Computed values

We ran PBEsol on VRuTe3 (space group R-3) and found that its polycrystalline longitudinal sound velocity is 3.925 km/s, its polycrystalline transverse sound velocity is 2.065 km/s and its Debye characteristic temperature from elastic data is 243.9 K.
We ran HSE06 on a (112̄0) slab of PtCo₂Te₆ (space group P3̄1m, no. 162) (6.7 Å film) (remark: doubtful) and found that its density of electronic states g(E) within roughly 0.2 eV on either side of the Fermi level is 0.320 states/eV per atom.
When a (001) slab of Au₂Ta₃ (space group I4/mmm, no. 139) (15.2 Å film) is calculated with HSE03, the electron work function is 5.0 eV.
We ran r2SCAN on α-ThSi2-type LaGe₂ and found that its cell length a is 4.312 Å and its unit-cell edge length c is 15.57 Å. When it is measured, a = 4.321, c = 14.209 Å (α-ThSi2 type).